{"compound": "Cl/Ru(0001) at a coverage of 5.3 atoms/nm²", "system": "recoil ejection of RuCl from the surface, kick along the outward normal to the group fragment of 1 Ru and 1 Cl as a whole with ligands that it shared with its neighbours, which has 9 Ru-Ru and 2 Cl-Ru bonds to the surface and whose Ru lies 1.96 Å below the highest atom, 0.76 nm² cell at 0 K, one trajectory after a recoil of 9.321 eV", "method": "r²SCAN molecular dynamics", "magnetic moment within the fragment of 1 Ru and 1 Cl's atomic spheres (at 153.76 fs) [μB]": 3.17, "magnetic moment within the fragment of 1 Ru and 1 Cl's atomic spheres (at 198.42 fs) [μB]": 3.14, "magnetic moment within the fragment of 1 Ru and 1 Cl's atomic spheres (at 256.47 fs) [μB]": 3.00}